- glassy MgSiO3, reaction Si-O + H2O → Si-OH + H-O of one molecule with one Si-O bond, attack at the Si of one SiO4 unit, 1.62 Å bond taken as typical, leaving O shared by 2 Si with a bridging angle of 122°: transition-state theory on r²SCAN+rVV10 (remark: not checked against measurements; a learned potential made the glass; other bonds change too; the search is unsure in glasses with a metal; the highest of 2 saddles; rough, as the saddle's unstable mode wasn't resolved; the attacked bond doesn't fully break; no tunnelling or back reaction) log₁₀ of the pseudo-first-order rate constant per bond in s⁻¹, in equilibrium with gas at 1 bar and 400 °C -1.9, log₁₀ of the pseudo-first-order rate constant per bond in s⁻¹, in equilibrium with gas at 1 bar and 900 °C 0.9
- hydrogenated silicon nitride glass (SiN:H, H atomic fraction 20%) represented by Si44N62H26, reaction Si-N + H2O → Si-OH + H-N of one molecule with one Si-N bond, at one 1.79 Å bond picked for a low transition state and for a low product, with the attacked Si bonded to 1 H and 3 N, and the leaving N to 1 H and 2 Si at angles of 109° and 136° to the bond: transition-state theory on r²SCAN+rVV10 (remark: not checked against measurements; the glass is a bond-switching model; includes a lasting rearrangement of the glass; no tunnelling or back reaction) log₁₀ of the pseudo-first-order rate constant per bond in s⁻¹, in equilibrium with gas at 1 bar and 400 °C 5.3, log₁₀ of the pseudo-first-order rate constant per bond in s⁻¹, in equilibrium with gas at 1 bar and 900 °C 5.3
- amorphous HfSiO4, reaction Si-O + H2O → Si-OH + H-O of one molecule with one Si-O bond, at one 1.61 Å bond picked as typical, with the attacked Si bonded to 4 O, and the leaving O to 1 Si and 2 Hf at angles of 96° and 159° to the bond: transition-state theory on r²SCAN+rVV10 (remark: not checked against measurements; a learned potential made the glass; other bonds change too; may be several orders of magnitude too high; the search is unsure in glasses with a metal; rough, as the saddle's unstable mode wasn't resolved; the attacked bond doesn't fully break; no tunnelling or back reaction) log₁₀ of the pseudo-first-order rate constant per bond in s⁻¹, in equilibrium with gas at 1 bar and 25 °C -16.3
- glassy Hf2Si2O5N2, reaction Si-N + HF → Si-F + H-N of one molecule with one Si-N bond, attack at Si bearing 2 O and 2 N, one 1.7 Å bond chosen as representative, leaving N attached to 3 Si with its other bonds 122° and 123° from it: transition-state theory on r²SCAN+rVV10 (remark: not checked against measurements; a learned potential made the glass; other bonds change too; may be several orders of magnitude too high; the search is unsure in glasses with a metal; the attacked bond doesn't fully break; a higher saddle may lie on the way; no tunnelling or back reaction) log₁₀ of the pseudo-first-order rate constant per bond in s⁻¹, in equilibrium with gas at 1 bar and 25 °C -17.5
- glassy HfAl2O5, reaction Al-O + NH3 → Al-NH2 + H-O of one molecule with one Al-O bond, at one 1.83 Å bond picked for a low transition state and for a low product, with the attacked Al bonded to 4 O, and the leaving O to 2 Al and 1 Hf at angles of 109° and 132° to the bond: transition-state theory on r²SCAN+rVV10 (remark: not checked against measurements; a learned potential made the glass; other bonds change too; the search is unsure in glasses with a metal; no tunnelling or back reaction) log₁₀ of the pseudo-first-order rate constant per bond in s⁻¹, in equilibrium with gas at 1 bar and 400 °C -5.4, log₁₀ of the pseudo-first-order rate constant per bond in s⁻¹, in equilibrium with gas at 1 bar and 900 °C -1.2
- glassy Na2Si2O5, reaction Na-O + H2O → Na-OH + H-O of one molecule with one Na-O bond, one representative site: d(Na–O) = 2.2 Å, attacked Na neighbors 6 O, leaving O neighbors 1 Si + 3 Na, ∠Na–O–X = 93°, 103°, 124° from this bond: transition-state theory on r²SCAN+rVV10 (remark: not checked against measurements; a learned potential made the glass; other bonds change too; the search is unsure in glasses with a metal; the attacked bond doesn't fully break; no tunnelling or back reaction) log₁₀ of the pseudo-first-order rate constant per bond in s⁻¹, in equilibrium with gas at 1 bar and 400 °C 2.1, log₁₀ of the pseudo-first-order rate constant per bond in s⁻¹, in equilibrium with gas at 1 bar and 900 °C 3.4
- glassy InGaZnO4, reaction In-O + H2O → In-OH + H-O of one molecule with one In-O bond, at one representative 2.19 Å In–O bond, attacked In coordinated by 6 O, leaving O by 4 In at 108°, 112° and 139° to that bond: transition-state theory on r²SCAN+rVV10 (remark: not checked against measurements; a learned potential made the glass; other bonds change too; the search is unsure in glasses with a metal; the attacked bond doesn't fully break; no tunnelling or back reaction) log₁₀ of the pseudo-first-order rate constant per bond in s⁻¹, in equilibrium with gas at 1 bar and 400 °C -3.7, log₁₀ of the pseudo-first-order rate constant per bond in s⁻¹, in equilibrium with gas at 1 bar and 900 °C -0.2
- P-doped silica glass (PSG, atomic P/Si = 1/8, Si32P4O74 supercell), reaction P-O + NH3 → P-NH2 + H-O of one molecule with one P-O bond, one typical site, d(P–O) = 1.56 Å, ∠P–O–Si = 143°, attacked P coordination 4 O, leaving O coordination 1 P + 1 Si: transition-state theory on r²SCAN+rVV10 (remark: not checked against measurements; the glass is a bond-switching model; other bonds change too; the highest of 2 saddles; the H passes by way of another atom; a higher saddle may lie on the way; no tunnelling or back reaction) log₁₀ of the pseudo-first-order rate constant per bond in s⁻¹, in equilibrium with gas at 1 bar and 400 °C -6.3, log₁₀ of the pseudo-first-order rate constant per bond in s⁻¹, in equilibrium with gas at 1 bar and 900 °C -1.4
- glassy Si4O5N2, reaction Si-N + NH3 → Si-NH2 + H-N of one molecule with one Si-N bond, one bond chosen as representative, 1.71 Å long, coordination 4 N at the attacked Si and 3 Si at the leaving N, angles to the bond at that N 113° and 129°: transition-state theory on r²SCAN+rVV10 (remark: not checked against measurements; a learned potential made the glass; other bonds change too; rough, as the saddle's unstable mode wasn't resolved; the attacked bond doesn't fully break; no tunnelling or back reaction) log₁₀ of the pseudo-first-order rate constant per bond in s⁻¹, in equilibrium with gas at 1 bar and 400 °C -12.7, log₁₀ of the pseudo-first-order rate constant per bond in s⁻¹, in equilibrium with gas at 1 bar and 900 °C -5.5
- hydrogenated amorphous silicon, with 10% H (modelled as H12Si108), reaction Si-H + H2 → Si-H + H2 of one molecule with one Si-H bond, at one 1.5 Å bond picked as typical, with the attacked Si bonded to H at 1.50, Si at 2.33, Si at 2.35 and Si at 2.48 Å, and the leaving H to 1 Si: transition-state theory on r²SCAN+rVV10 (remark: not checked against measurements; a learned potential made the glass; other bonds change too; some cells of the glass have a lower form; no tunnelling or back reaction) log₁₀ of the pseudo-first-order rate constant per bond in s⁻¹, in equilibrium with gas at 1 bar and 400 °C -10.9, log₁₀ of the pseudo-first-order rate constant per bond in s⁻¹, in equilibrium with gas at 1 bar and 900 °C -3.2
- amorphous SiOCN containing 11 atomic percent hydrogen (modeled as Si40O40N18C10H14), reaction Si-C + NH3 → Si-NH2 + H-C of one molecule with one Si-C bond, representative scissile bond of 1.84 Å, attacked Si center bearing 1 O and 3 C, departing C bearing 2 H and 2 Si, angled 105°, 109° and 114° from that bond: transition-state theory on r²SCAN+rVV10 (remark: not checked against measurements; the glass is a bond-switching model; other bonds change too; may be several orders of magnitude too high; no tunnelling or back reaction) log₁₀ of the pseudo-first-order rate constant per bond in s⁻¹, in equilibrium with gas at 1 bar and 25 °C -37.8
- amorphous SiCN:H dielectric whose H atomic fraction is 39% (represented by Si36N22C28H54), reaction Si-N + HBr → Si-Br + H-N of one molecule with one Si-N bond, N bound to 3 Si is displaced from Si with 1 N and 3 C ligands, at a single representative 1.77 Å bond forming Si–N–Si angles of 113° and 119°: transition-state theory on r²SCAN+rVV10 (remark: not checked against measurements; the glass is a bond-switching model; the highest of 2 saddles; rough, as the saddle's unstable mode wasn't resolved; no tunnelling or back reaction) log₁₀ of the pseudo-first-order rate constant per bond in s⁻¹, in equilibrium with gas at 1 bar and 400 °C -3.7, log₁₀ of the pseudo-first-order rate constant per bond in s⁻¹, in equilibrium with gas at 1 bar and 900 °C 0.0
- Si52N56H16 supercell representing Si-rich amorphous SiN:H with 13 at% H, reaction Si-N + H2O → Si-OH + H-N of one molecule with one Si-N bond, at one 1.73 Å bond picked as typical, with the attacked Si bonded to 1 H, 2 N and 1 Si, and the leaving N to 3 Si at angles of 108° and 127° to the bond: transition-state theory on r²SCAN+rVV10 (remark: not checked against measurements; the glass is a bond-switching model; other bonds change too; may be several orders of magnitude too high; the attacked bond doesn't fully break; no tunnelling or back reaction) log₁₀ of the pseudo-first-order rate constant per bond in s⁻¹, in equilibrium with gas at 1 bar and 25 °C -17.9
- amorphous SiO2 of ordinary density, built by bond switching, reaction Si-O + NH3 → Si-NH2 + H-O of one molecule with one Si-O bond, at one 1.63 Å bond picked for a low transition state, with the attacked Si bonded to 4 O, and the leaving O to 2 Si at an angle of 133° to the bond: transition-state theory on r²SCAN+rVV10 (remark: not checked against measurements; the glass is a bond-switching model; other bonds change too; may be several orders of magnitude too high; no tunnelling or back reaction) log₁₀ of the pseudo-first-order rate constant per bond in s⁻¹, in equilibrium with gas at 1 bar and 25 °C -5.2
- glassy CaMgSi2O6, reaction Si-O + H2O → Si-OH + H-O of one molecule with one Si-O bond, at a representative 1.62 Å Si–O bond, with the attacked Si coordinated by 4 O, and the leaving O by 1 Si and 2 Ca at 94° and 108° to that bond: transition-state theory on r²SCAN+rVV10 (remark: not checked against measurements; a learned potential made the glass; other bonds change too; the search is unsure in glasses with a metal; the highest of 2 saddles; a higher saddle may lie on the way; no tunnelling or back reaction) log₁₀ of the pseudo-first-order rate constant per bond in s⁻¹, in equilibrium with gas at 1 bar and 400 °C -3.0, log₁₀ of the pseudo-first-order rate constant per bond in s⁻¹, in equilibrium with gas at 1 bar and 900 °C 0.5
- glassy Nb2O5, reaction Nb-O + H2O → Nb-OH + H-O of one molecule with one Nb-O bond, single reaction site chosen for low ETS and low E_product, 1.86 Å bond, first shell of attacked Nb: 5 O, of leaving O: 2 Nb, θ(Nb–O–Nb) = 110°: transition-state theory on r²SCAN+rVV10 (remark: not checked against measurements; a learned potential made the glass; other bonds change too; may be several orders of magnitude too high; the search is unsure in glasses with a metal; the attacked bond doesn't fully break; counted from a lower form of the glass; no tunnelling or back reaction) log₁₀ of the pseudo-first-order rate constant per bond in s⁻¹, in equilibrium with gas at 1 bar and 25 °C 2.3
- glassy Al2O3, reaction Al-O + H2 → Al-H + H-O of one molecule with one Al-O bond, for cleavage of one 1.72 Å bond selected for a low transition-state energy, where the attacked Al has 4 O neighbors and the departing O has 3 Al neighbors, with angles of 127° and 148° to the bond at that O: transition-state theory on r²SCAN+rVV10 (remark: not checked against measurements; a learned potential made the glass; other bonds change too; the search is unsure in glasses with a metal; the attacked bond doesn't fully break; includes a lasting rearrangement of the glass; a higher saddle may lie on the way; no tunnelling or back reaction) log₁₀ of the pseudo-first-order rate constant per bond in s⁻¹, in equilibrium with gas at 1 bar and 400 °C -1.5, log₁₀ of the pseudo-first-order rate constant per bond in s⁻¹, in equilibrium with gas at 1 bar and 900 °C 1.9
- glassy ZrSiO4, reaction Zr-O + H2O → Zr-OH + H-O of one molecule with one Zr-O bond, single reaction site chosen for low E_product, 2.02 Å bond, first shell of attacked Zr: 6 O, of leaving O: 3 Zr, θ at O = 92° and 159° relative to the bond: transition-state theory on r²SCAN+rVV10 (remark: not checked against measurements; a learned potential made the glass; other bonds change too; the search is unsure in glasses with a metal; rough, as the saddle's unstable mode wasn't resolved; the attacked bond doesn't fully break; a higher saddle may lie on the way; no tunnelling or back reaction) log₁₀ of the pseudo-first-order rate constant per bond in s⁻¹, in equilibrium with gas at 1 bar and 400 °C -2.1, log₁₀ of the pseudo-first-order rate constant per bond in s⁻¹, in equilibrium with gas at 1 bar and 900 °C 0.5
- a-SiOC (9 at.% C, H-free, Si42C10O64 supercell), reaction Si-O + NH3 → Si-NH2 + H-O of one molecule with one Si-O bond, single 1.67 Å bond picked for low TS energy, attacked Si 4-fold coordinated by O, leaving O 2-fold coordinated by Si, bond angle at that O 158°: transition-state theory on r²SCAN+rVV10 (remark: not checked against measurements; the glass is a bond-switching model; other bonds change too; no tunnelling or back reaction) log₁₀ of the pseudo-first-order rate constant per bond in s⁻¹, in equilibrium with gas at 1 bar and 400 °C 7.0, log₁₀ of the pseudo-first-order rate constant per bond in s⁻¹, in equilibrium with gas at 1 bar and 900 °C 6.5
- glassy Si3N4, reaction Si-N + H2S → Si-SH + H-N of one molecule with one Si-N bond, one bond chosen as representative, 1.81 Å long, coordination 4 N at the attacked Si and 3 Si at the leaving N, angles to the bond at that N 114° and 125°: transition-state theory on r²SCAN+rVV10 (remark: not checked against measurements; a learned potential made the glass; other bonds change too; may be several orders of magnitude too high; the highest of 2 saddles; a higher saddle may lie on the way; no tunnelling or back reaction) log₁₀ of the pseudo-first-order rate constant per bond in s⁻¹, in equilibrium with gas at 1 bar and 25 °C -81.7
- BPSG dielectric containing three boron and two phosphorus atoms per 14 silicon atoms (represented by Si28B6P4O75), reaction P-O + H2O → P-OH + H-O of one molecule with one P-O bond, one typical site, d(P–O) = 1.56 Å, ∠P–O–Si = 151°, attacked P coordination 4 O, leaving O coordination 1 P + 1 Si: transition-state theory on r²SCAN+rVV10 (remark: not checked against measurements; the glass is a bond-switching model; other bonds change too; may be several orders of magnitude too high; the highest of 2 saddles; the H passes by way of another atom; a higher saddle may lie on the way; no tunnelling or back reaction) log₁₀ of the pseudo-first-order rate constant per bond in s⁻¹, in equilibrium with gas at 1 bar and 25 °C -21.6
- glassy Zr2Al2O7, reaction Al-O + NH3 → Al-NH2 + H-O of one molecule with one Al-O bond, at one 1.79 Å bond selected for low product energy, attacked Al coordinated by 4 O, leaving O by 2 Al and 1 Zr, its other bonds at 112° and 135° to the breaking bond: transition-state theory on r²SCAN+rVV10 (remark: not checked against measurements; a learned potential made the glass; other bonds change too; may be several orders of magnitude too high; the search is unsure in glasses with a metal; rough, as the saddle's unstable mode wasn't resolved; the attacked bond doesn't fully break; no tunnelling or back reaction) log₁₀ of the pseudo-first-order rate constant per bond in s⁻¹, in equilibrium with gas at 1 bar and 25 °C -28.8
- glassy La2Si2O7, reaction Si-O + H2O → Si-OH + H-O of one molecule with one Si-O bond, single site picked for low TS energy, d(Si–O) = 1.59 Å, attacked Si coordination 4 O, leaving O coordination 1 Si + 2 La, angles to the bond at that O = 105°, 141°: transition-state theory on r²SCAN+rVV10 (remark: not checked against measurements; a learned potential made the glass; other bonds change too; the search is unsure in glasses with a metal; rough, as the saddle's unstable mode wasn't resolved; the attacked bond doesn't fully break; a higher saddle may lie on the way; no tunnelling or back reaction) log₁₀ of the pseudo-first-order rate constant per bond in s⁻¹, in equilibrium with gas at 1 bar and 400 °C 3.6, log₁₀ of the pseudo-first-order rate constant per bond in s⁻¹, in equilibrium with gas at 1 bar and 900 °C 4.1
- amorphous SiCN:H dielectric whose H atomic fraction is 21% (represented by Si46N32C26H28), reaction Si-N + NH3 → Si-NH2 + H-N of one molecule with one Si-N bond, one representative 1.73 Å bond forming Si–N–Si angles of 123° and 126°, with 1 H, 2 N and 1 C ligands on the attacked Si and 3 Si on the leaving N: transition-state theory on r²SCAN+rVV10 (remark: not checked against measurements; the glass is a bond-switching model; other bonds change too; this glass's gap and easiest reactions may be those of defects; may be several orders of magnitude too high; the attacked bond doesn't fully break; no tunnelling or back reaction) log₁₀ of the pseudo-first-order rate constant per bond in s⁻¹, in equilibrium with gas at 1 bar and 25 °C -42.6